DFT results

When a vacancy of Ga next to interstitial H in zinc-blende GaSb (F-43m) (charge -2, C3v symmetry) is calculated with r2SCAN meta-GGA, the length of the H–Sb bond at the defect center in a supercell of 64 lattice sites with single-k-point sampling is 1.712 Å and the net μ_spin is 0 Bohr magnetons.